Computed values

Crystal & Space group & System & Method & Remark & Result \\
\hline
(131) BaSr5Te6 surface & C2/m & top layer BaSr5Te6, then BaSr5Te6, from the bulk band edges & r2SCAN+rVV10 & - & electron affinity 2.61 eV \\
Cu2InBSe4 & I-4 & hole trapped by its own lattice distortion & r²SCAN & no self-trapped carrier was found & trapping energy 0.00 eV \\
(001) Fe7Sn8 surface & P2/m & top layer Sn, then Fe & r²SCAN & - & mean surface energy 0.90 J/m²; mean tensile surface stress averaged over directions 0.6 N/m \\
Mn0.75Be0.25Se & F-43m & random solid solution & r²SCAN & - & mean sizes of spin moments in atomic spheres (Mn) 4.23 μB \\
(11-20) alpha-Si3N4 surface & - & top layer a half-occupied layer of N, then Si, from the bulk band edges & r²SCAN & - & ionization potential 8.22 eV \\
Mg2Ir5GaB2 & P4/mbm & (110) surface, ending in half a plane of Ga over MgIr2 & r²SCAN & - & outer atoms move out from slab middle (Ga) -0.14 Å \\
A-type La2O3 & - & Sr atom occupying a La lattice site & PBE0 & the host may rearrange around Sr_La(+1) & transition level above valence band (+1/0) 0.78 eV \\
cubic Y2O3 & - & O interstitial complexed with an O interstitial & HSE06 & O_i–O_i(-4) is lower with its parts further apart; shallow levels aren't counted & lowest stable charge -4 e \\
Si2N2O & Cmc21 & N vacancy defect & HSE06 & v_N(+3) can rearrange into a lower defect; v_N can rearrange into a lower defect & net spin moment (charge +3) 0 μB \\
Rb2(OH)Br & P21/m & interstitial Br & r2SCAN+rVV10 with HSE06 band edges & - & unpaired electrons (charge +1) 0.00; unpaired electrons (charge 0) 1; unpaired electrons (charge -1) 0.00 \\
LiNbO3-type MgSnO3 & - & O vacancy defect & r2SCAN with HSE06 band edges & further charges may be stable & zero phonon line (hole capture at charge +1) 2.59 eV; relaxation energy (hole capture at charge +1) 1.07 eV; mean phonon energy (hole capture at charge +1) 48 meV; lower bound on the Huang Rhys factor (hole capture at charge +1) 22.4; classical barrier to nonradiative capture (hole capture at charge +1) 0.54 eV; emission peak if radiative (hole capture at charge +1) 1.52 eV \\
chalcopyrite CuAlSe2 & I-42d & Cu interstitial, growth conditions most conducive to defect formation & r2SCAN with HSE06 band edges & - & formation energy with Fermi level in mid gap 1.65 eV \\
BaZnO2 & P3121 & H interstitial & HSE06 & - & transition level above valence band (+1/-1) 2.86 eV; transition level below conduction band (+1/-1) 1.08 eV \\
3C-SiC & F-43m & Gd on C's site, in the growth that favours it most & r2SCAN with HSE06 band edges & further charges may be stable & formation energy with Fermi level at valence band top (charge +3) 6.87 eV; formation energy with Fermi level at valence band top (charge +2) 7.99 eV; formation energy with Fermi level at valence band top (charge +1) 9.73 eV; formation energy with Fermi level at valence band top (charge 0) 11.63 eV; formation energy with Fermi level at valence band top (charge -1) 14.46 eV \\
BaAg2SnSeS3 & P1 & F atom occupying a Se lattice site, growth conditions most conducive to defect formation & r2SCAN+rVV10 with HSE06 band edges & - & formation energy with Fermi level in mid gap 1.63 eV \\
CaLaPdAu & Amm2 & (011) surface, ending in half a plane of Ca over Pd and, on the other side, ending in half a plane of Ca over La & r²SCAN & - & mean surface energy 1.00 J/m²; mean tensile surface stress averaged over directions 0.6 N/m \\